Computed values

zinc blende GaAs [F4̄3m], point defect Cl_As, charge +1, spin 1/2, about C3v symmetry, nucleus: As with 4 Ga at 2.44 to 2.45 Å, 10.19 Å from the atom with the most spin, mean of 3 alike by HSE06 (remark: this charge is never the stable one; the isotropic part lacks core polarization; in a test radical the isotropic part was over 25% off the all-electron value) → ⁷⁵As hyperfine principal component A_1 (ordered by increasing magnitude) 11.6 MHz, ⁷⁵As principal hyperfine coupling constant of intermediate magnitude 11.9 MHz, largest-magnitude principal value of the ⁷⁵As hyperfine tensor 12.5 MHz
the reaction Mo(NH3)* → Mo* + NH3* on Mo/N-terminated β-Mo2N(001) by RPBE//rev-vdW-DF2 (remark: this method puts whole depositions too far uphill; the program warned about an electronic state) → surface reaction energy ΔE, each adsorbate in its own cell 0.28 eV
gaseous Mo(CO)5(PMe3)⁻, doublet, anion of: pentacarbonyl(trimethylphosphine)molybdenum by ωB97X-D3(BJ) (remark: more diffuse functions might bind the anion more; the ion is at best metastable) → shortest centre–ligand Mo–C bond distance 1.984 Å, center-to-ligand d_max(Mo–C) 2.033 Å, Mo–P distance 2.570 Å, smallest angle between two Mo–C bonds at the same Mo atom 90 degrees, max. bond angle C-Mo-C 177 degrees, min ∠C-Mo-P 87 degrees
the gas-phase dissociative electron attachment e⁻ + AgH → Ag⁻ + H by ωB97M-V//ωB97X-D3(BJ) (remark: not checked against measurements) → thermodynamic threshold energy at 0 K 1.28 eV
reaction CH3CH2CH2CH2* → CH3CH2CH2CH* + H* on tetragonal WSi2(112) by non-spin-polarized r²SCAN+rVV10//rev-vdW-DF2 (remark: the same calculation in rev-vdW-DF2 missed its lab check; these minima needn't be the lowest) → activation barrier of the forward step, referenced to the local minimum just before the saddle point 1.453 eV, reverse activation barrier from the local minimum immediately after the transition state 0.110 eV
first transition state in the aqueous cleavage of the Si-O bond of SiF2-O in the ring SiF2O(SiH2O)3 (a cluster model of SiO2) by OH⁻, 3 further explicit waters, etchant at 1 mol/L, associative path; at this point: Si-O forms and H transfer by ωB97M-V/SMD//B3LYP-D4 → Wiberg index of the scissile Si–O bond to the leaving group 0.73, IAO charge on the central Si atom 2.02 e, IAO atomic charge on the departing O atom -1.01 e, Wiberg bond index of the forming Si–O bond 0.18
the gas-phase dissociative ionization e⁻ + AlCl3(NH3) → AlCl3⁺ + NH3 + 2 e⁻ by B2GP-PLYP-D3(BJ)//ωB97X-D3(BJ) (remark: not checked against measurements) → thermodynamic threshold energy at 0 K 12.97 eV
a vacancy of Se in free-standing monolayer PdSe2 (pentagonal) by HSE06 (remark: such values missed their lab check) → (1-/2-) charge transition level above the VBM 2.53 eV, (1-/2-) charge transition level below the CBM -0.31 eV, (-1/-2) transition level referenced to vacuum -3.45 eV
1T-HfS2 [P-3m1], Ga on Hf's site, with the pure elements as reservoirs by rev-vdW-DF2 with HSE06 band edges (remark: not checked against measurements) → defect formation energy E^f for a mid-gap Fermi level 4.07 eV, favored charge state for the Fermi level at the gap center -1 e
polar orthorhombic (Pca21) ZrO2 with Gd on 12.5% of the cation sites, Si on 6.25% of the cation sites and compensating vacancies on 3.12% of the O sites, stress-free, one quasi-random Zr26Gd4Si2O62 cell, single domain, axis 1 the long one and 3 along the polarization as counted from fluorite by r²SCAN+rVV10 (remark: the polar phase is strongly distorted) → unrelaxed-ion elastic constant C33 416 GPa
GaEt3 adsorbed on Si(111), with one CH3 on each top Si atom, intact molecule, surface coverage 0.87 nm^-2 by r²SCAN+rVV10 → closest-contact distance between adsorbate Ga and surface C atoms not bonded to each other 3.19 Å
the reaction Mo(CO)5* → Mo(CO)4* + CO* on Si-terminated hexagonal MoSi2(10-11) by harmonic transition-state theory on r²SCAN+rVV10//rev-vdW-DF2 (remark: the same calculation in rev-vdW-DF2 missed its lab check on barriers) → log10 of the reverse rate constant in s⁻¹ at 300 °C, per site at unit coverages 3.0
gas-phase dissociation SiMe2(SiMe3) → SiMe2 + SiMe3 by B2GP-PLYP-D3(BJ)//ωB97X-D3(BJ) (remark: not checked against measurements) → dissociation energy at 0 K 2.41 eV
the gas-phase dissociation Ru(EtCp)2⁺ → Ru(EtCp)⁺ + EtCp by ωB97M-V//ωB97X-D3(BJ) (remark: not checked against measurements) → fragmentation energy at 0 K 4.56 eV
elementary step star-C4(ads) → CCC(ads) + C(ads) on the Si termination of NbSi₂(101̄2), star-C4: three bare carbon atoms around a fourth by harmonic transition-state theory on r²SCAN+rVV10//rev-vdW-DF2 (remark: the same calculation in rev-vdW-DF2 missed its lab check on barriers; the surface itself rearranges; a lower minimum than the products' lies just after the saddle) → log10 of the reverse rate constant in s⁻¹ at 300 °C, per site at unit coverages 5.5
amorphous InGaZnO4, H atom (neighbours Zn at 1.66 Å (which has 3 O), Zn at 1.73 Å (3 O); nearest O at 2.49 and 2.51 Å) at interstitial H (charge -1; as H on metal; nearest metals Zn at 1.7 Å, Zn at 1.7 Å, Ga at 2.2 Å, In at 2.8 Å and In at 3.0 Å) by HSE06 on r²SCAN geometries (remark: such values missed their lab check, which had only other elements; a learned potential made the glass; usually not the lowest form at this charge) → nuclear quadrupole coupling constant C_Q of ²H 0.056 MHz, EFG asymmetry parameter η 0.26
the gas-phase dissociative ionization e⁻ + GaH(NH2)2 → Ga(NH2)2 + H⁺ + 2 e⁻ by B2GP-PLYP-D3(BJ)//ωB97X-D3(BJ) (remark: not checked against measurements) → thermodynamic threshold energy at 0 K 17.06 eV
hexagonal wurtzite GaN, stress-free, lowest unconstrained path found for polarization reversal in 48 formula units by r²SCAN+rVV10 (remark: not checked against measurements) → ΔE_sw (switching barrier) 126.2 meV per formula unit
gas-phase reaction HN(CH3)2 + Si(OCH3)(OSiH3)3 → CH3OH + Si(OSiH3)3(N(CH3)2), second reactant: a molecular model of a methoxy group; surface modeled: silica by ωB97X-D3(BJ) → TS entropy at 298 K and 1 bar relative to separated reactants (singlet pathway, step 1 of 2) -242.1 J/(mol K), ΔE_ZPE (separated reactants → transition state of singlet step 1 of 2) 13.6 kJ/mol
gaseous Ge(OAc)2, name: bis(acetato)germanium by ωB97M-V//ωB97X-D3(BJ) → energy of the optimised cation relative to the vertically ionised molecule -0.75 eV
amorphous Ga₂O₃, O atom (neighbours Ga at 1.88 Å (which has 3 O), Ga at 1.93 Å (5 O), Ga at 1.98 Å (5 O), Ga at 2.27 Å (5 O); 2.89 Å from the defect) at interstitial H (charge -1; as H on metal; nearest metals Ga at 1.5 Å, Ga at 2.9 Å, Ga at 2.9 Å, Ga at 3.0 Å and Ga at 3.0 Å) by HSE06 on r²SCAN geometries (remark: such values missed their lab check; a learned potential made the glass; usually not the lowest form at this charge; includes a lasting rearrangement of the glass) → ¹⁷O QCC (C_Q) 3.35 MHz, EFG asymmetry parameter η 0.34
protonolysis channel of the gas-phase AlF₃ + CH₃CH(CH₃)OH reaction leading to Al(CH₃CH(CH₃)O)F₂ + HF by ωB97X-D3(BJ) → new Al–O bond length in the first product 1.67 Å, Mayer bond order (MBO) of the newly formed Al–O bond in the first product 1.24, q_Al (Hirshfeld, product 1) 0.77 e, H-F distance (new bond, second product) 0.93 Å, Mayer bond order of the new H-F bond in the second product 0.97
amorphous Si₄₆N₃₂C₂₆H₂₈ (SiCN:H, [H] = 21 at.%), reaction Si-C + NH3 → Si-NH2 + H-C of one molecule with one Si-C bond, scissile bond of 1.91 Å chosen to give a low-energy product, attacked Si center bearing 2 N and 2 C, departing C bearing 1 H and 3 Si, angled 84°, 114° and 122° from that bond by rev-vdW-DF2 on r²SCAN+rVV10 geometries (remark: not checked against measurements; the glass is a bond-switching model; this glass's gap and easiest reactions may be those of defects) → E(pre-reaction complex) − E(empty glass) − E(free molecule) 0.60 eV
the reaction CHCC* → CH* + C2* on Al-terminated Al3Ti(110) by r²SCAN+rVV10//rev-vdW-DF2 (remark: the same calculation in rev-vdW-DF2 missed its lab check) → energy barrier for the surface reaction from the adsorbed initial state 1.76 eV
In-Ga-O in the amorphous phase (In:Ga at. ratio 1:1), In atom (bonded to 6 O; 3.77 Å from the defect) at interstitial H (charge +1; as a hydroxyl; nearest metals Ga at 2.5 Å, Ga at 2.6 Å, In at 2.7 Å, In at 3.0 Å and In at 3.0 Å) by HSE06 on r²SCAN geometries (remark: such values missed their lab check, which had only other elements; a learned potential made the glass) → ¹¹⁵In quadrupole coupling C_Q (eQV_zz/h) 322 MHz
a-Si₃N₄ with an areal density of 4.3 per nm² for NH₂ and 4.3 per nm² for NH, reaction Mo(MeCp)(CO)2(NO) → Mo(MeCp)(CO)(NO)* + CO (Mo(MeCp)(CO)2(NO) = dicarbonyl(methylcyclopentadienyl)(nitrosyl)molybdenum) at a full inhibitor layer of acetylacetone (enol) (bound by Hacac + NH2* → C5H7O2* + NH3; 3.4 per nm²), surface cell area 1.16 nm², p = 10 Pa by transition-state theory on rev-vdW-DF2//r²SCAN+rVV10 (remark: not checked against measurements; from a constrained structure, not a true saddle; its edge-sharing tetrahedra may be unusually reactive; one patch of a glass that a learned potential made; the slab has a lower form; with estimated vibrations) → log10(k/s⁻¹) from the adsorbed state at 250 °C -34.3
zero-bias junction of FE Hf₀.₅Zr₀.₅O₂(001) (Pca2_1) with Ti-terminated TiN(111) on both sides, 8 cation planes thick, ordered alloy, rock-salt TiN strained to fit the film, abrupt single-domain model, polarization counted from cubic fluorite, with 1 O added for each outermost cation at its top interface, polarized away from the top interface by r²SCAN+rVV10 (remark: not checked against measurements; the film became distorted at an interface; the reference film became distorted at an interface; includes any change in the interface's reconstruction) → relative formation energy ΔE_f (stoichiometric interface as zero, O₂ reservoir at 0 K, uncorrected) -5.26 eV per O added
amorphous silicon oxyfluoride (SiOF) whose F atomic fraction is 7% (represented by Si₃₆F₈O₆₈), reaction Si-O + NH3 → Si-NH2 + H-O of one molecule with one Si-O bond, after reaction at a typical 1.62 Å bond between the Si under attack (4 O neighbors) and the leaving O (2 Si neighbors, bond angle 150°) by r²SCAN+rVV10 (remark: the glass is a bond-switching model) → d(Si–O) between the attacked and leaving atoms 3.26 Å, distance of the molecule's nitrogen atom from the attacked silicon atom 1.72 Å, N–H distance (N from the molecule, H the transferred atom) 1.65 Å, distance between the leaving O and the transferred H 1.00 Å
gas-phase dissociative ionization e⁻ + SiMe2(OiPr) → SiMe2 + OiPr⁺ (rearranged) + 2 e⁻ by PBE0-D3(BJ)//ωB97X-D3(BJ) (remark: not checked against measurements) → thermodynamic threshold energy at 0 K 9.48 eV
hydroxylated monoclinic HfO2(-111), with 2.3 terminal OH and 2.3 bridging OH per nm², surface Hf atom (bonded to 6 O and H, and to C of the adsorbate; 1.5 Å below the adsorbate-free surface's top heavy atom; one of 2 alike) beside intact adsorbed AlMe3, coverage 0.76 per nm² by PBEsol ΔSCF on r²SCAN+rVV10 geometries (remark: its lab check passed, but had no case like this; less sure for a transition metal in a compound) → Hf 4f7/2 core-level shift with respect to the substrate line 0.01 eV
clean (111) surface of copper, reaction HfCl4 → HfCl3* + Cl* at a full inhibitor layer of ethanethiol (bound by EtSH → C2H5S* + ½ H2; 6.1 per nm²), 1.48 nm² periodic slab model by optB88-vdW//r²SCAN+rVV10 (remark: not checked against measurements; from a constrained structure, not a true saddle; includes a rearrangement of the surface; the inhibitors move aside, over an unknown barrier) → apparent barrier (transition state vs. separated reactants) 0.40 eV, barrier height measured from the adsorbed state 0.82 eV, change in transition-state energy due to the inhibitor (inhibited − uninhibited, most favorable site on each) 1.10 eV
antipolar orthorhombic (Pbca) ZrO2 with Sn on 37.5% of the cation sites, stress-free, one quasi-random Zr20Sn12O64 cell by LDA (remark: not checked against measurements; the monoclinic phase is strongly distorted) → energy relative to the m-phase 27.3 meV per formula unit